r2SCAN+rVV10 shifted to the HSE06 gap predicts that CsRbAgP (P21/m) has a calculated offset of the absorption onset above the band gap of 0.21 eV, an absorption threshold for vertical transitions at α = 10 μm⁻¹ of 2.40 eV, a direct optical absorption coefficient α at λ = 589 nm of 1.6 per μm and an ideal solar cell efficiency for a 0.5 μm thick absorber with direct absorption only of 22.5 %.